Computed values

Crystal, Case, Method, Br 4p share of the extra electron's orbital in the relaxed anion [%], Ge 4s share of the extra electron's orbital in the relaxed anion [%], Ge 4p share of the extra electron's orbital in the relaxed anion [%], F 2p share of the extra electron's orbital in the relaxed anion [%], Root-mean-square radius of the extra electron's orbital in the relaxed anion [Å]
gaseous GeFBr2, name: dibromofluorogermyl radical, ωB97M-V//ωB97X-D3(BJ), 48, 24, 20, 6, 2.2